Simulation summary

We ran MACE-MPA-0 (machine-learned potential) on Ba$_{2}$TlSbO$_{6}$ (P4/mmm) and found that its formation enthalpy is -1.97 eV/atom.

When Pb$_{5}$CdSn$_{2}$S$_{8}$ (Cm) is calculated with PET-OMat-S (machine-learned potential), the formation enthalpy is -0.51 eV/atom.

We ran HSE06 on Pb$_{5}$Se$_{5}$Te (C2/m) (remark: doubtful: it includes the strain energy of another functional's geometry) and found that its formation enthalpy is -0.37 eV/atom.

We ran r2SCAN-L on Sc4AlC2Pb (P-6m2) and found that its formation enthalpy is -0.64 eV/atom.

When monoclinic CoNiC2 (cobalt nickel carbide) (Pm, monoclinic) is calculated with PBEsol, the formation enthalpy is 0.54 eV/atom.

When Ti2Co2Al (Immm) is calculated with PBEsol, the formation enthalpy is -0.46 eV/atom.

When Hg$_{5}$MgSe$_{5}$Te (Pmm2) is calculated with PET-OMAD-S (machine-learned potential), the formation enthalpy is -0.32 eV/atom.

When WBO$_{4}$ (I-4) is calculated with r2SCAN, the formation enthalpy is -2.04 eV/atom.

We ran MACE-MPA-0 (machine-learned potential) on LaY2RhPd2Sn3 (Amm2) and found that its formation enthalpy is -0.95 eV/atom.

We ran r2SCAN+rVV10 on VMo$_{2}$NbS$_{8}$ (P2/m) (remark: doubtful: it includes the strain energy of another functional's geometry) and found that its formation enthalpy is -0.86 eV/atom.

When Pt3Ge (P63/mmc) is calculated with vdW-DF-cx (remark: doubtful: it includes the strain energy of another functional's geometry), the formation enthalpy is -0.14 eV/atom.

We ran LDA on Hf$_{2}$TaSe$_{6}$ (R-3) (remark: doubtful: it includes the strain energy of another functional's geometry) and found that its formation enthalpy is -1.12 eV/atom.

When TaNbMoS$_{6}$ (Cm) is calculated with PET-MAD-S 1.6 (machine-learned potential) (remark: doubtful: it includes the strain energy of another functional's geometry), the formation enthalpy is -1.09 eV/atom.

When BaMoF6 (R-3) is calculated with MS-B86bl (remark: doubtful: it includes the strain energy of another functional's geometry), the formation enthalpy is -2.88 eV/atom.

When Sc$_{5}$Hf$_{3}$O$_{8}$ (R-3m) is calculated with r2SCAN+rVV10 (remark: doubtful: it includes the strain energy of another functional's geometry), the formation enthalpy is -2.86 eV/atom.

When Zr$_{2}$ScRh$_{3}$ (Immm) is calculated with r2SCAN, the formation enthalpy is -0.92 eV/atom.

We ran HSE06 on Pb2BO3Br (P321) and found that its formation enthalpy is -1.72 eV/atom.

We ran rMS-RPBEl on lutetium bismuthide (LuBi) (Pm-3m) and found that its formation enthalpy is -0.51 eV/atom.

We ran LDA on CdZn2Te3 (P3m1) (remark: doubtful: it includes the strain energy of another functional's geometry) and found that its formation enthalpy is -0.36 eV/atom.

When Zn$_{2}$SnSiP$_{4}$ (I-4) is calculated with r2SCAN, the formation enthalpy is -0.33 eV/atom.

We ran rSCAN on LiAgIn$_{2}$Sn$_{2}$Se$_{8}$ (Imm2) (remark: doubtful: it includes the strain energy of another functional's geometry) and found that its formation enthalpy is -0.62 eV/atom.

We ran PBEsol on La$_{3}$Ru$_{2}$Sn$_{3}$ (C2/m) and found that its formation enthalpy is -0.63 eV/atom.

We ran r2SCAN+D3(BJ) on CaAl$_{2}$SnO$_{6}$ (P-3m1) and found that its formation enthalpy is -2.73 eV/atom.

When Be$_{2}$CdZn$_{2}$Se$_{5}$ (I-4m2) is calculated with LAK (remark: doubtful: it includes the strain energy of another functional's geometry), the formation enthalpy is -0.81 eV/atom.